DFT results

| Crystal | Space group | System | Method | Remark | Result | experimental value |
|---|---|---|---|---|---|---|
| Ti₂AsPCl₂ | Pm | 2D form, 1-layer | PBE+D3(BJ) | doubtful | ionization energy 5.1 eV | - |
| CdSb | Pbca | (001) surface, 13.1 Å film | PBE+D3(BJ) | - | ionization energy 4.4 eV | - |
| scandium orthoaluminate (ScAlO₃) | C2/m | (100) surface, t_film = 18.5 Å | GGA-PBEsol | - | EA 2.3 eV | - |
| TaNb3As4P4 | Cm | - | PET-MAD-S 1.6 (machine-learned potential) | - | Voigt–Reuss–Hill shear modulus 80.70 GPa; Young's modulus (Voigt–Reuss–Hill average) 198.9 GPa; Γ-point frequency of the computational cell's topmost phonon branch 387.5 cm-1; mixing energy relative to NbAsP and TaAsP in the Cm structure -4.304 meV per atom | - |
| wolframite-type scandium orthotantalate(001) | - | t_film = 5.2 Å | GGA-PBE | - | EA 3.8 eV | - |
| ordered In₀.₇₅Al₀.₂₅P₀.₇₅As₀.₂₅ | Pm | neutral In vacancy (V_{In}) (site 1 of 3), calculated in a cell of 32 atoms | LDA | doubtful: the moment doesn't fit the electron count, so bands are partly filled on this k-mesh | net spin magnetization integrated over the cell 1.164 μB; largest local magnetic moment (spin contribution) 0.540 μB | - |
| LaBeSbO | P4/nmm | neutral Be interstitial, 32-atom cell, from the pure elements | r2SCAN+D4 | doubtful: it includes the strain energy of another functional's geometry | formation energy E_f 2.1 eV | - |
| HfSTe | P3m1 | - | optB88-vdW | - | DOS within ~0.4 eV of EF 0.198 states/eV per atom | - |
| ordered Mg₀.₇₅Zn₀.₂₅O | Cmmm | neutral Mg vacancy (V_{Mg}) (site 1 of 2), 32-atom cell, chemical potentials of the pure elements | WC | doubtful: it includes the strain energy of another functional's geometry | formation energy E_f 8.5 eV | - |
| FeB-type titanium monosilicide(010) | Pnma | t_film = 7.3 Å | PET-OMat-S (machine-learned potential) | - | E_surf 1.9 J m⁻² | - |
| Ge₁₃Si | R3m | neutral Ge vacancy (V_{Ge}) (site 4 of 13), calculated in a cell of 42 atoms | GFN1-xTB (tight binding) | - | computed energy gap between occupied and unoccupied states 0.000 eV | - |
| ordered Hf₀.₅Ti₀.₅Se₂ | Pc | Sb incorporated on the Se sublattice (Sb_{Se}) (site 3 of 4), on 1 of 16 sublattice sites | r²SCAN | - | energy of substitution 2.0 eV | - |
| Li₅Al₄(101̄0) | P3̄m1 | t_film = 3.8 Å | GGA-PBE | - | DOS within ~0.2 eV of EF 0.363 states/eV per atom | - |
| ordered LaPd₂As₀.₅P₁.₅ | Amm2 | - | SevenNet-0 (machine-learned potential) | - | Γ-point frequency of the computational cell's topmost phonon branch 307.6 cm-1; mixing energy relative to LaPd₂As₂ and LaPd₂P₂ in the I4/mmm structure -6.004 meV per atom | - |
| Zr₂Ti₂NbN₅(100) | C2/m | t_film = 13.6 Å | PET-MAD-S 1.6 (machine-learned potential) | - | E_surf 2.8 J m⁻² | - |
| diamond cubic elemental silicon(110) | - | hydrogen-terminated film, 11.5 Å thick | optB88-vdW | - | ionization energy 4.9 eV | - |
| IrCu(112̄0) | P6̄m2 | t_film = 5.3 Å | WC | - | WF 5.1 eV | - |
| ordered ZnSn₀.₅Si₀.₅O₃ | Cm | - | GGA-PBE | - | B0 79 GPa | - |
| TiSnAs2Te2 | Imm2 | (100) surface, 5.5 Å film | PET-OMAD-S (machine-learned potential) | - | E_surf 0.4 J m⁻² | - |
| MgCd2Zn3O6 | P31m | - | GGA-PBEsol | - | crystal density 5.713 g/cm³; mean nearest-neighbour distance 1.993 Å; a 5.798 Å; lattice parameter c 5.405 Å; average distance from Cd to its 4 nearest neighbors 2.165 Å; average distance from Mg to its 4 nearest neighbors 1.947 Å | - |
| BN | Fmm2 | sheet, 2 layers | rev-vdW-DF2 | - | ionization energy 5.9 eV | - |
| tetragonal perovskite lead titanium oxide | - | - | GGA-PBEsol | - | static dielectric constant κ 78 | static permittivity = 190 (298 K) |
| RuNiSi2 | Pmn21 | (010) surface, 16.4 Å film | r²SCAN | - | E_surf 2.9 J m⁻² | - |
| ordered Zr₀.₂₅Ti₀.₇₅O₂ | Pm | neutral O vacancy (V_{O}) (site 2 of 8), 24-atom cell, chemical potentials of the pure elements | r²SCAN | - | formation energy E_f 6.3 eV | - |